Simulation summary

Li$_{2}$SbBr$_{6}$ (Pnnm)
functional: r²SCAN+rVV10
mean Bader charge (Li): 0.91 e
mean Bader charge (Sb): 1.58 e
mean Bader charge (Br): -0.57 e